First-principles data

[DFT (r2SCAN)] single O vacancy in the near-interface region of an amorphous Al2O3/(-201)-oriented β-Ga2O3 structure, 1.0 Å into the amorphous Al2O3 from interface 2, total charge +1, reaction: H in the O vacancy → the vacancy + H on a nearby anion (remark: one path at one site in one model; only H's modes are counted, with one too many at the saddle; not checked against measurements): vibrational zero-point term in the forward activation barrier for ¹H = -0.026 eV, zero-point vibrational energy (ZPVE) correction to the forward barrier height, deuterium case = -0.018 eV, zero-point energy correction to the reverse barrier for hydrogen = -0.133 eV, ZPE correction to the reverse activation energy (D) = -0.094 eV, ZPE(final state) − ZPE(initial state), H isotope = 0.107 eV, ΔE_ZPE (reaction, D) = 0.076 eV